According to r2SCAN+rVV10, Ge13Sb8Te79 glass (remark: a learned potential made the glass; this method failed its lab check; its conductivities tend to be low) has a vibrational thermal conductivity at 100 K in the Allen–Feldman model of 0.130 W m-1 K-1, a vibrational thermal conductivity at 150 K in the Allen–Feldman model of 0.134 W m-1 K-1, a vibrational thermal conductivity at 200 K in the Allen–Feldman model of 0.135 W m-1 K-1, a vibrational thermal conductivity at 250 K in the Allen–Feldman model of 0.136 W m-1 K-1, a vibrational thermal conductivity at 400 K in the Allen–Feldman model of 0.137 W m-1 K-1 and a vibrational thermal conductivity at 500 K in the Allen–Feldman model of 0.137 W m-1 K-1.